Simulation summary

reaction Ru(dmbd)(CO)3* + O* → Ru(CO)3* + CH3C(CH2)C(CH2)(CH3)O* on Ru(10-11), dmbd: 2,3-dimethylbutadiene / RPBE//rev-vdW-DF2 (remark: a much lower path may exist) / ΔE‡ from the separately adsorbed reactants 1.92 eV
elementary step (CH3)3CNH2* + O* → (CH3)3CNH* + OH* on Mo(110) / rev-vdW-DF2 (remark: this method missed its lab check; a lower minimum lies just before the saddle) / ΔE‡ from the separately adsorbed reactants 0.91 eV